Simulation summary

r2SCAN+rVV10 gives monoclinic ordered NaInTe$_{1.5}$Se$_{0.5}$ (No. 5) a formation energy of -0.8 eV per atom.